Computed values

1. Ca2GeS4 (Fddd), (001) surface, 7.5 Å film: r²SCAN+D3(BJ) surface energy per unit area 0.54 J m-2
2. CoNi2Cu (110) (#123), thickness t = 7.0 Å: HSE06 (remark: doubtful: it includes the strain energy of another functional's geometry) surface energy per unit area 1.46 J m-2
3. La2SnO (P4/nmm), (100) surface, 9.4 Å film: SevenNet-0 (machine-learned potential) surface energy per unit area 0.76 J m-2
4. Pb4SnSTe4 (010) (#8), thickness t = 6.9 Å: PBEsol surface energy per unit area 0.45 J m-2
5. InGa2B2Sb5 (11-20) (#160), thickness t = 4.1 Å: PBEsol surface energy per unit area 0.37 J m-2
6. CaGaAl2 (001) (#62), thickness t = 11.3 Å: PET-OMAD-S (machine-learned potential) surface energy per unit area 0.80 J m-2
7. Sr3MnN3 (0001) (#176), thickness t = 10.4 Å: PBEsol surface energy per unit area 0.64 J m-2
8. Hf5MoRu4 (P4/mmm), (101) surface, 9.5 Å film: vdW-DF-C09 (remark: doubtful: it includes the strain energy of another functional's geometry) surface energy per unit area 3.30 J m-2
9. Sc3AgIn2 (P-3m1), (10-10) surface, 12.8 Å film: BEEF-vdW (remark: doubtful: it includes the strain energy of another functional's geometry) surface energy per unit area 1.14 J m-2
10. MgIn8 (I4/mmm), (001) surface, 9.8 Å film: WC (remark: doubtful: it includes the strain energy of another functional's geometry) surface energy per unit area 0.43 J m-2
11. ScNi2Zn (110) (#123), thickness t = 11.0 Å: PBEsol surface energy per unit area 1.42 J m-2
12. Ba4GeBr4 (001) (#12), thickness t = 10.0 Å: HSE06 surface energy per unit area 0.09 J m-2
13. ScZrGe4 (010) (#38), thickness t = 3.8 Å: PBEsol surface energy per unit area 1.62 J m-2
14. BaCu2P4 (Fddd), (010) surface, 10.0 Å film: HSE12s (remark: doubtful: it includes the strain energy of another functional's geometry) surface energy per unit area 0.71 J m-2
15. W2B3 (Imm2), (100) surface, 4.5 Å film: PET-OMAD-S (machine-learned potential) surface energy per unit area 3.55 J m-2
16. CsHSe (P21/m), (010) surface, 11.1 Å film: r2SCAN surface energy per unit area 0.17 J m-2
17. Sr2IrN2 (001) (#139), thickness t = 6.2 Å: r2SCAN surface energy per unit area 0.79 J m-2
18. ScZrTe (101) (#129), thickness t = 10.9 Å: HSE06 (remark: doubtful: it includes the strain energy of another functional's geometry) surface energy per unit area 1.51 J m-2
19. Fe2CoNi3 (100) (#65), thickness t = 6.9 Å: HSE06 (remark: doubtful: it includes the strain energy of another functional's geometry) surface energy per unit area 2.20 J m-2
20. Ba2IrPdIn4 (010) (#38), thickness t = 9.0 Å: rev-vdW-DF2 (remark: doubtful: it includes the strain energy of another functional's geometry) surface energy per unit area 0.92 J m-2
21. HfIrSn (F-43m), (110) surface, 4.5 Å film: r²SCAN+SOC (remark: doubtful: it includes the strain energy of another functional's geometry) surface energy per unit area 1.72 J m-2
22. PdSbF6 (001) (#225), thickness t = 12.5 Å: WC (remark: doubtful: this method may have relaxed the cell to another structure than the given one) surface energy per unit area 0.21 J m-2
23. CsK2Au2 (100) (#36), thickness t = 5.1 Å: r2SCAN surface energy per unit area 0.17 J m-2
24. V4CrMn (110) (#123), thickness t = 6.1 Å: HSE12s (remark: doubtful: it includes the strain energy of another functional's geometry) surface energy per unit area 3.55 J m-2